Computed values

The reaction Br(g) → Br(surface) on initially bare RuAl(110), after adsorbing 4.0 Br per nm² (1.00 nm² cell) was studied in rev-vdW-DF2//r2SCAN+rVV10 (remark: r2SCAN+rVV10 missed its lab check; r2SCAN+rVV10's magnetism here may be an artefact), where its average ΔE of reaction over the coverage range from zero to the present coverage equals -3.39 eV.
Within r2SCAN+rVV10, one molybdenum atom on an unsupported 1T-phase PtSe2 monolayer with one selenium vacancy on the upper side (relaxed adsorption configuration, approached from below) (remark: this method missed its lab check) is found to have a height relative to the layer mid-plane (negative below) of -2.80 Å.
Pca2₁ HfO2 with 3.12% Sr on cation sites, compensated by vacancies on 1.56% of O sites (lattice-matched to the polar phase's (111) plane under -2% biaxial strain, own minimum-energy orientation, cation disorder from a single Hf31SrO63 SQS) was studied in r2SCAN+rVV10 (remark: not checked against measurements), where its energy above the polar Pca2_1 film equals 0.0 meV per formula unit.
the elementary step H2O* → OH* + H* over the silicon-terminated (021) facet of C49-phase TiSi2 (axis convention a < c < b) was studied in RPBE//rev-vdW-DF2 (remark: the surface itself rearranges), where its reaction barrier measured from the adsorbed reactant equals 0.40 eV and its transition-state energy referenced to the vapour-phase reactant equals 0.40 eV.